- orthorhombic YScZrO5 [Cmc21]: r2SCAN meta-GGA total magnetic moment per atom 0.00 Bohr magnetons per atom
- InTe-I: r2SCAN+rVV10 total magnetic moment per atom 0.00 Bohr magnetons per atom
- SiSe3 [P21]: r2SCAN+rVV10 total magnetic moment per atom 0.00 Bohr magnetons per atom
- orthorhombic Ba3RuO5 [Pnma]: r2SCAN meta-GGA total magnetic moment per atom 0.00 Bohr magnetons per atom
- tetragonal MgVCrCuZnSn [P4/mmm]: r2SCAN meta-GGA total magnetic moment per atom 0.00 Bohr magnetons per atom
- Be3WN4 [Pmc21]: r2SCAN meta-GGA total magnetic moment per atom 0.00 Bohr magnetons per atom
- triclinic ScAl3O6 [P-1]: r2SCAN meta-GGA total magnetic moment per atom 0.00 Bohr magnetons per atom
- CaCuO2 [Cmmm]: r2SCAN+U+rVV10 total magnetic moment per atom 0.00 Bohr magnetons per atom
- tetragonal Sr2MgPbO [P4/mmm]: r2SCAN+rVV10 total magnetic moment per atom 0.00 Bohr magnetons per atom
- orthorhombic AgAlZrS4 [Imma]: r2SCAN meta-GGA total magnetic moment per atom 0.00 Bohr magnetons per atom
- cubic NiO [Fm-3m]: r2SCAN+U total magnetic moment per atom 0.00 Bohr magnetons per atom
- tetragonal HfAl3Si [I-4m2]: r2SCAN meta-GGA total magnetic moment per atom 0.00 Bohr magnetons per atom